DFT results

According to DFT-r2SCAN, the P63mc phase of ZnO incorporating 1.2×10²¹ Lu atoms per cm³ in place of 2.78% of its Zn atoms (periodic charge-neutral doping, pristine r2SCAN lattice constants, SOC not included) (remark: the same calculation in HSE06 missed its lab check) has a computed electron-induced band gap change in the pristine host (jellium model, equal carrier density) of -0.025 eV, a blue shift of the absorption edge of the undoped host at the same electron concentration in jellium of 1.335 eV, a m*_opt (undoped host + jellium, same electron concentration) of 0.469 mₑ and an unscreened plasma energy ħω_p of the undoped host at the same electron density in jellium of 1.86 eV.